compound	symmetry	case	theory	remark	result
W2Mo5	C2/m	-	r²SCAN	-	density of states within about 0.4 eV of the Fermi level 0.531 states/eV per atom
Ba5Al5Pb	P-6m2	In substituting for Al (3-fold site), 1 in 15	GGA-PBEsol	-	density of states within about 0.4 eV of the Fermi level 0.508 states/eV per atom
TiNbAlC	P-3m1	vanadium atom occupying a Nb lattice site, 12.5% V-doped	GGA-PBEsol	-	density of states within about 0.4 eV of the Fermi level 0.357 states/eV per atom
LuNbSe4	P-6m2	ε_biaxial = -1%, strain plane (0001)	PBE+D3(BJ)	doubtful	density of states within about 0.4 eV of the Fermi level 0.761 states/eV per atom
Sr2RuSnO6	I4/m	vanadium atom occupying a Ru lattice site, on 1 of 4 sublattice sites	GGA-PBEsol	-	density of states within about 0.4 eV of the Fermi level 0.364 states/eV per atom; spin polarisation near the Fermi level -79.87 %; net spin moment of the cell 5.001 μB; largest spin moment on one atom 0.980 μB
BaAl4	I4/mmm	neutral vacant Ba site (Vac_Ba), supercell of 45 atoms	GGA-PBEsol	-	density of states within about 0.4 eV of the Fermi level 0.295 states/eV per atom
4Hb-tantalum diselenide	-	-	r²SCAN+D3(BJ)	-	density of states within about 0.4 eV of the Fermi level 0.531 states/eV per atom
Ta6AlSiC4	P-6m2	As substituting for Si, 1 in 4	GGA-PBE	-	density of states within about 0.4 eV of the Fermi level 0.348 states/eV per atom